First-principles data

gaseous GaCl2(StBu), name: (tert-butanethiolato)dichlorogallium
functional: B2GP-PLYP-D3(BJ)//ωB97X-D3(BJ)
remark: not checked against measurements
vertical ionization potential: 9.48 eV
AIE: 9.02 eV
electron affinity E(optimized neutral) − E(optimized anion): 1.42 eV
anion vertical detachment energy: 2.61 eV

gaseous PbO2, name: lead dioxide
functional: CCSD(T)//ωB97X-D3(BJ)
remark: not checked against measurements
vertical ionization potential: 10.79 eV
adiabatic ionization potential with rearrangement of the cation: 7.62 eV
electron affinity (vertical): 1.00 eV
electron affinity E(optimized neutral) − E(optimized anion): 2.14 eV
anion vertical detachment energy: 3.16 eV